{"formula": "Rb2YScTe4", "sg": "P2/m", "case": "Y vacancy", "xc": "r2SCAN+rVV10 with HSE06 band edges", "remark": "further charges may be stable", "unpaired electrons (charge +1)": 0.00, "unpaired electrons (charge -2)": 1, "unpaired electrons (charge -3)": 0.00}
{"formula": "Al4Bi2O9", "sg": "Pbam", "case": "vacant Bi site (Va_Bi)", "xc": "r2SCAN with HSE06 band edges", "unpaired electrons (charge +1)": 0.00, "unpaired electrons (charge -2)": 1, "unpaired electrons (charge -3)": 0.00}
{"formula": "Li8N2Te", "sg": "I41md", "case": "interstitial N (N_i)", "xc": "r2SCAN with HSE06 band edges", "unpaired electrons (charge +2)": 1, "unpaired electrons (charge +1)": 2, "unpaired electrons (charge 0)": 1, "unpaired electrons (charge -1)": 0.00, "unpaired electrons (charge -2)": 1, "unpaired electrons (charge -3)": 0.00}
{"formula": "Al2O9Y4", "sg": "P21/c", "case": "vacant Al site (Va_Al), 4e site (0.09, 0.68, 0.38)", "xc": "r2SCAN with HSE06 band edges", "unpaired electrons (charge +3)": 0.00, "unpaired electrons (charge +2)": 1, "unpaired electrons (charge +1)": 0.00, "unpaired electrons (charge 0)": 1, "unpaired electrons (charge -1)": 0.00, "unpaired electrons (charge -2)": 1}